r2SCAN+rVV10 gives TeS₂O₈ (space group C2) an elastic shear modulus of 13 GPa and an elastic modulus (E) of 34 GPa.

r²SCAN gives AlB₂ (space group P6/mmm) a direction-averaged CLTE at 300 K (full QHA with r2SCAN) of 10.8 10⁻⁶/K and a proportion of the positive part of the thermal expansion coefficient α at 300 K cancelled by phonons with Grüneisen parameter γ < 0, from the r2SCAN functional of 0.00 %.

r²SCAN predicts that the (023) surface of CdSc2O4 (space group Cmcm) has a surface formation energy of 1.20 J/m2.

r2SCAN+U predicts that CaCu₃O₄ (space group Pm3̄n) (temperature: 300, grain: 50) (remark: without scattering by spins) has a phonon thermal conductivity κph in the direction where it is highest, from the Boltzmann equation with r2SCAN+U at 300 K of 17.35 W/mK, a κl,avg (300 K, isotopically pure, BTE, r²SCAN+U) of 17.83 W/mK, a lattice thermal conductivity along the a axis at 300 K from the Boltzmann transport equation with r2SCAN+U of 17.35 W/mK, a b-axis κL at 300 K from the phonon BTE with r2SCAN+U of 17.35 W/mK and a κph ∥ c (300 K, BTE, r2SCAN with Hubbard U) of 17.35 W/mK.

r²SCAN predicts that TiW₃N₄ (space group Pm3̄m) has a current spin polarisation (positive for majority spin) of 0.00 %, a smallest principal plasma frequency of 8.39 eV, a highest Drude plasma frequency along any direction of 8.39 eV, a resistivity–mean free path product of 5.1 10⁻¹⁶ Ω m², a minimum ρλ over the transport axes of 5.1 10⁻¹⁶ Ω m² and a ρλ figure of merit along the least favorable axis of 5.1 10⁻¹⁶ Ω m².

HSE gives ScHSe (space group P6̄m2) a computed Eg^dir of 1.48 eV.

HSE06 with spin-orbit coupling where it matters, averaged at 300 K, over all directions predicts that GeSi₂As₃ (space group C2/m) has an average effective mass of holes with the HSE06 hybrid functional of 0.53 m_e.

r2SCAN+rVV10 with independent particles and HSE06's gap, where absorption reaches 1 per μm predicts that CdGeTe2 (space group Pnma) (remark: by direct transitions alone, 0.18 eV above the indirect gap) has an absorption onset (α = 1 μm⁻¹) of 1.99 eV.

r²SCAN gives NaPd3Hg5 (space group P6/mmm) a bulk modulus of 65 GPa.

Boltzmann equation in r2SCAN, with Mg's mass set to 65.4 gives MgPtTeO₆ (space group P4₂nm) (temperature: 300, mass of: Mg, mass: 65.4) an off-diagonal share of the phonon thermal conductivity at 300 K from r2SCAN Boltzmann transport with one atomic species assigned a different mass of 1.11 %, a four-phonon contribution to the total scattering rate of heat-carrying phonons at 300 K with one element's mass modified (BTE, r2SCAN) of 5.7 %, a phonon MFP at 50% κL accumulation at 300 K from the r2SCAN BTE with the atomic mass of one element modified of 102.3 nm, an a-axis lattice thermal conductivity κ_lat at 300 K with mass substitution on one element (r2SCAN, phonon BTE) of 24.98 W/mK, a b-direction κph at 300 K from the Peierls–Boltzmann equation at the r²SCAN level, with one element assigned a different atomic mass of 24.98 W/mK and a r²SCAN Boltzmann transport lattice thermal conductivity κ_lat along c at 300 K with an artificial mass for one element of 32.67 W/mK.

G0W0@r2SCAN gives LiZrSe₂ (space group I4₁/amd) (start: r²SCAN) a Z(EF) from r2SCAN-based G0W0 of 0.66, a G0W0 band narrowing at the Fermi level (r2SCAN starting point) of 3 % and a G0W0 occupied bandwidth (r2SCAN starting point) of 1.00 eV.

r²SCAN gives Ca₂Mg₂Cu₃Zn₁₂ (112̄3) (space group R3̄m) a surface formation energy of 1.11 J/m2.

HSE predicts that LaBiO₂Se (space group I4₁/amd) has a mean atomic volume of 19.3 Å^3/atom.

r²SCAN predicts that ordered Sn₀.₅Si₃.₅N₅ (space group P2₁/m) has an elastic shear modulus of 75 GPa and an elastic modulus (E) of 187 GPa.

r2SCAN+rVV10 gives Ga₄As₄H₄ICl₃ (space group Pm) a computed Kane parameter Ep for the transition across the lowest direct bandgap of 0.81 eV.

r²SCAN predicts that LiGaO₂ (space group Cm) (remark: or more) has a hole effective mass in the heaviest direction of 50 m_e.